Computed values

According to HSE06, Al on the Ge site (Al_Ge) in ordered Sn0.5Ge2Si0.5N4 (space group I-4) (substitution level 1/8) (remark: doubtful: the run may have ended in a false, metastable or unconverged electronic or spin state) has a calculated largest energy gap near the Fermi level of 2.678 eV, a calculated HOMO-LUMO energy gap ΔEHL of 0.000 eV and a largest local magnetic moment (spin contribution) of 0.199 Bohr magnetons.

At the PBEsol level, the (001) surface of Ti5VIr6 (space group Immm) (12.1 Å film) shows a work function of 4.57 eV.

According to optB88-vdW, ordered Zr0.75Ti0.25N(100) (space group I4/mmm) (t_film = 9.0 Å) has a work function of 2.28 eV.

According to HISS, a 2D sheet of Ta2WMoO11 (space group R3m) (2 monolayers) (remark: doubtful) has an EA of 5.93 eV.

At the HSE06 level, Ba2Ag (space group Pnma) shows a mean density of states in a window of roughly ±0.4 eV centred on EF of 0.957 states/eV per atom.

At the PBEsol level, Li3Hg2In3SeS7 (space group P1) shows an average volume per atom of 23.5 Å3/atom.

According to MACE-MPA-0 (machine-learned potential), Si on the Sn site (Si_Sn) in CaLa2CSn (space group P2/m) (substitution level 1/6) has an energy of substitution of 1.04 eV.

According to r²SCAN, a neutral Li interstitial in Na2Te3Mo3O16 (space group C2) (24-atom cell) has a maximum atomic displacement in the host lattice of 0.340 Å.

According to r²SCAN, potassium trifluoroargentate(II) (space group Pm-3m) has an E_f of -2.06 eV/atom.

At the r²SCAN level, FeZn6 (space group Fm-3m) shows a mean density of states in a window of roughly ±0.4 eV centred on EF of 0.300 states/eV per atom, a DOS spin polarization near EF of -1.49 % and a largest local magnetic moment (spin contribution) of 2.052 Bohr magnetons.

At the HSE06 level, Ti2V2CN3(11-20) (space group R-3m) (t_film = 4.4 Å) shows a calculated electronic band gap of 0.00 eV.

According to HSE03, a neutral Cu vacancy (V_Cu) (site 2 of 3) in tricopper silicide (space group C2/m) (cell size N_atoms = 32) has a mean density of states in a window of roughly ±0.4 eV centred on EF of 0.260 states/eV per atom.